DFT results

## GaIn (Pm-3m), (110) slab, 12.5 Å slab
DFT (r2SCAN) results
specific surface energy: 0.4 J m-2

## alpha-germanium telluride, (11-20) slab, 12.7 Å slab
DFT (LDA) results
specific surface energy: 0.4 J m-2